{"formula": "LiCoSc₂", "sg": "Fm-3m", "xc": "DFT (LDA)", "remark": "doubtful: differences from other cells or methods may come from unequal k-meshes, smearings or other settings; without LO-TO splitting", "maximum zone-center phonon frequency (no LO-TO splitting) [cm^-1]": 450}
{"formula": "LaSnPt2", "sg": "P4/mmm", "xc": "DFT-PBEsol", "remark": "doubtful", "Fermi velocity averaged over the Fermi surface [10⁵ m/s]": 6.522}